Computed values

formula & space group & system & theory & remark & largest spin moment on one atom [μB] \\
\hline
V$_2$MnBr$_6$ & C2/m, no. 12 & two-dimensional structure, N = 2 layers & SOGGA & not the ground state & 4.427 \\